Computed values

| compound | space group | method | result |
|---|---|---|---|
| Br2 Cl3 Np1 | Imm2 | r2SCAN+rVV10 | ΔH_f -1.56 eV atom⁻¹ |
| Cr1 Nd1 O6 Te1 | P-31c | r2SCAN+U | per-atom electron population of the occupied Te(5p) states 1.2; occupied Te 5p band center relative to the valence band maximum -6.06 eV; per-atom electron population of the occupied O(2p) states 5.0; occupied O 2p band center relative to the valence band maximum -3.17 eV |
| MgRhPd2B | P4/mmm | r2SCAN | small-sphere absorption in water over the 400–700 nm range 16 μm²/μm³; small-sphere absorption in water over the 700–1350 nm range 3.3 μm²/μm³ |
| Sc2Mg2AuCd3 | P-4m2 | r2SCAN | unscreened Drude plasma frequency ħω_p 4.71 eV; lowest bare plasma energy over all polarisations 4.47 eV; lowest plasmon excitation energy 10.26 eV; Q_LSP (−ε′/ε″) at 633 nm 0.25; solar absorptance of an opaque sample 41 %; visible light transmittance of a 10 nm film 40 % |